Simulation summary

Crystal	Space group	Theory	Width of hyperbolic range [eV]	Mean interband ε2 from 800 to 2500 nm
La-Al-Sn compound La2AlSn8	P4/mmm	DFT (r2SCAN)	0.00	57